{"formula": "Nb4AuAlC2", "sg": "#187", "xc": "r2SCAN", "phonon-limited in-plane resistivity ρ_ab at 300 K [uOhm cm]": 21.99, "ρ_ph(300 K) along c [uOhm cm]": 96.67, "λ": 0.376, "electron MFP at 300 K [nm]": 6.372}
{"formula": "Y3Cd2Ag", "sg": "P4/mmm", "xc": "r2SCAN", "phonon-limited in-plane resistivity ρ_ab at 300 K [uOhm cm]": 33.99, "ρ_ph(300 K) along c [uOhm cm]": 41.70, "λ": 0.415, "electron MFP at 300 K [nm]": 4.168}
{"formula": "LaIr3Cu2", "sg": "#191", "xc": "r2SCAN", "phonon-limited in-plane resistivity ρ_ab at 300 K [uOhm cm]": 45.25, "ρ_ph(300 K) along c [uOhm cm]": 38.30, "λ": 0.426, "electron MFP at 300 K [nm]": 4.102}
{"formula": "TiAg", "sg": "P-3m1", "case": "4 + 4 superlattice", "xc": "PBEsol", "phonon-limited in-plane resistivity ρ_ab at 300 K [uOhm cm]": 35.92, "ρ_ph(300 K) along c [uOhm cm]": 309.8, "λ": 0.634, "electron MFP at 300 K [nm]": 4.951}
{"formula": "V2AgGa", "sg": "#123", "xc": "r2SCAN", "phonon-limited in-plane resistivity ρ_ab at 300 K [uOhm cm]": 20.53, "ρ_ph(300 K) along c [uOhm cm]": 35.17, "λ": 0.456, "electron MFP at 300 K [nm]": 4.225}
{"formula": "ZrNiCuAl", "sg": "#187", "xc": "r2SCAN", "phonon-limited in-plane resistivity ρ_ab at 300 K [uOhm cm]": 37.64, "ρ_ph(300 K) along c [uOhm cm]": 146.4, "λ": 0.532, "electron MFP at 300 K [nm]": 3.942}
{"formula": "face-centered tetragonal indium metal", "xc": "PBEsol", "phonon-limited in-plane resistivity ρ_ab at 300 K [uOhm cm]": 7.278, "ρ_ph(300 K) along c [uOhm cm]": 7.513, "λ": 0.854, "electron MFP at 300 K [nm]": 10.18, "observed": "resistivity 8.33 μΩ cm (in the basal plane, 298 K), resistivity 8 μΩ cm (tetragonal, single crystal, along c, 298 K), electron–phonon coupling constant 0.81 (empirical value)"}
{"formula": "ZrNbCN", "sg": "#123", "xc": "PBEsol", "phonon-limited in-plane resistivity ρ_ab at 300 K [uOhm cm]": 17.52, "ρ_ph(300 K) along c [uOhm cm]": 17.63, "λ": 0.772, "electron MFP at 300 K [nm]": 4.500}
{"formula": "AgLaPt", "sg": "P4/nmm", "case": "on the lattice of MgLaPt", "xc": "PBEsol", "phonon-limited in-plane resistivity ρ_ab at 300 K [uOhm cm]": 16.81, "ρ_ph(300 K) along c [uOhm cm]": 19.46, "λ": 0.279, "electron MFP at 300 K [nm]": 10.52}
{"formula": "Hf4NiGe", "sg": "#97", "xc": "r2SCAN", "remark": "doubtful", "phonon-limited in-plane resistivity ρ_ab at 300 K [uOhm cm]": 186.9, "ρ_ph(300 K) along c [uOhm cm]": 75.99, "λ": 1.070, "electron MFP at 300 K [nm]": 1.321}
{"formula": "MgMoPd6", "sg": "#123", "xc": "r2SCAN", "phonon-limited in-plane resistivity ρ_ab at 300 K [uOhm cm]": 23.52, "ρ_ph(300 K) along c [uOhm cm]": 120.0, "λ": 0.209, "electron MFP at 300 K [nm]": 10.67}
{"formula": "Ti3TaAl2C2", "sg": "#156", "case": "lattice parameters set to Ti3TaIn2C2 values", "xc": "r2SCAN", "phonon-limited in-plane resistivity ρ_ab at 300 K [uOhm cm]": 22.85, "ρ_ph(300 K) along c [uOhm cm]": 69.62, "λ": 0.246, "electron MFP at 300 K [nm]": 9.187}
{"formula": "Nb2RuMo2", "sg": "#139", "xc": "PBEsol", "phonon-limited in-plane resistivity ρ_ab at 300 K [uOhm cm]": 28.20, "ρ_ph(300 K) along c [uOhm cm]": 42.04, "λ": 0.729, "electron MFP at 300 K [nm]": 3.798}
{"formula": "Sc3Si5", "sg": "#189", "xc": "r2SCAN", "phonon-limited in-plane resistivity ρ_ab at 300 K [uOhm cm]": 40.00, "ρ_ph(300 K) along c [uOhm cm]": 44.30, "λ": 0.509, "electron MFP at 300 K [nm]": 5.564}
{"formula": "Hf2InC MAX phase", "sg": "P63/mmc", "xc": "r2SCAN", "phonon-limited in-plane resistivity ρ_ab at 300 K [uOhm cm]": 9.130, "ρ_ph(300 K) along c [uOhm cm]": 45.06, "λ": 0.173, "electron MFP at 300 K [nm]": 16.34, "observed": "resistivity 19 μΩ cm (300 K), resistivity 55 μΩ cm (211 MAX phase, 300 K)"}
{"formula": "SrYRu2Si2", "sg": "#99", "case": "lattice parameters set to LaYRu2Si2 values", "xc": "PBEsol", "phonon-limited in-plane resistivity ρ_ab at 300 K [uOhm cm]": 73.47, "ρ_ph(300 K) along c [uOhm cm]": 53.85, "λ": 0.414, "electron MFP at 300 K [nm]": 2.881}